According to ωB97M-V/C-PCM//B3LYP-D4, aqueous Zr-O scission with OH⁻ as the etching species (Zr(OH)2F-OZr(OH)3 cluster for ZrO2) (3 additional explicit water molecules, 1 M etchant, hydrolysis) (remark: this method missed its lab check; the change with temperature is unreliable; the metal has fewer neighbors than in many solids, so may react far more easily than its film; the metal may hold too few waters; ωB97M-V's barriers on metals are below measured ones; forms with a further bridge, which can be much lower, were left out) has a log10 of the Eyring rate per bond in s⁻¹ (80 °C, 1 mol/L of etchant) of 4.0.
According to r²SCAN-D4/SMD//B3LYP-D4, the aqueous cleavage of the Si-N bond of Si(OSi(OH)3)(OH)2-NHSiH3 (a cluster model of nitride with silica on it) by HF with H3PO4 (3 further explicit waters, etchant at 1 mol/L, its parts already together, associative path) (remark: this method missed its lab check; the change with temperature is unreliable; ωB97M-V's Si-N barriers are far below those from measured etch rates) has a log10 of the Eyring rate per bond in s⁻¹ (80 °C, 1 mol/L of preassociated etchant) of 9.0 and a log10 of the Eyring rate per bond in s⁻¹ (160 °C, 1 mol/L of preassociated etchant) of 7.4.
According to PBE0-D3(BJ)/SMD//B3LYP-D4, the aqueous cleavage of the In-O bond of In(OH)2(H2O)-OZn(OH)(H2O)2 (a cluster model of an oxide of In, Ga, Zn or Sn, such as IGZO or ITO) by water (3 further explicit waters, in pure water, hydrolysis) (remark: this method missed its lab check; the change with temperature is unreliable; the metal has fewer neighbors than in many solids, so may react far more easily than its film; the metal may hold too few waters; ωB97M-V's barriers on metals are below measured ones; forms with a further bridge, which can be much lower, were left out) has a log10 of the Eyring rate per bond in s⁻¹ (80 °C, in pure water) of 6.8 and a log10 of the Eyring rate per bond in s⁻¹ (160 °C, in pure water) of 6.8.
At the r²SCAN-D4/SMD//B3LYP-D4 level, hydrolysis of the Si–N bond in the silicon nitride cluster model Si(OH)3-NHSiH3 by water in aqueous solution (associative path, 1 extra explicit water, pure water) (remark: this method missed its lab check; the change with temperature is unreliable; ωB97M-V's Si-N barriers are far below those from measured etch rates) shows a log10 of the Eyring rate per bond in s⁻¹ (80 °C, in pure water) of -0.5 and a log10 of the Eyring rate per bond in s⁻¹ (160 °C, in pure water) of 0.4.
At the ωB97M-V/C-PCM//B3LYP-D4 level, cleavage of the Si-O bond of Si(CH3)2-O by HF in aqueous solution, ring Si(CH3)2O(SiH2O)3 (cluster model of a low-k organosilicate) (3 extra explicit H2O, [etchant] = 1 M, associative pathway) (remark: this method missed its lab check; the change with temperature is unreliable) shows a log10 of the Eyring rate per bond in s⁻¹ (80 °C, 1 mol/L of etchant) of -4.8.
At the PBE0-D3(BJ)/SMD//B3LYP-D4 level, aqueous Si-Ge scission with HF2⁻ as the etching species (Si(OH)3-Ge(SiH3)3 cluster for SiGe) (3 extra explicit H2O, [etchant] = 1 M, associative pathway) (remark: this method missed its lab check; the change with temperature is unreliable; ωB97M-V's barriers for Ge and SiGe are far above those from measured etch rates) shows a log10 of the Eyring rate per bond in s⁻¹ (80 °C, 1 mol/L of etchant) of 3.5.
According to ωB97M-V/C-PCM//B3LYP-D4, the aqueous cleavage of the Ga-O bond of Ga(OH)2(H2O)-OZn(OH)(H2O)2 (a cluster model of an oxide of In, Ga, Zn or Sn, such as IGZO or ITO) by water (3 further explicit waters, in pure water, hydrolysis) (remark: this method missed its lab check; the change with temperature is unreliable; the metal has fewer neighbors than in many solids, so may react far more easily than its film; the metal may hold too few waters; ωB97M-V's barriers on metals are below measured ones; forms with a further bridge, which can be much lower, were left out) has a log10 of the Eyring rate per bond in s⁻¹ (80 °C, in pure water) of 8.0 and a log10 of the Eyring rate per bond in s⁻¹ (160 °C, in pure water) of 7.8.
According to r²SCAN-D4/SMD//B3LYP-D4, neutral Ge–Si bond hydrolysis in GeH2(SiH3)–SiH3 (SiGe cluster model) in water (direct mechanism in pure water, no adduct, 2 extra explicit H2O) (remark: this method missed its lab check; the change with temperature is unreliable; ωB97M-V's barriers for Ge and SiGe are far above those from measured etch rates) has a log10 of the Eyring rate per bond in s⁻¹ (80 °C, in pure water) of -18.2 and a log10 of the Eyring rate per bond in s⁻¹ (160 °C, in pure water) of -13.9.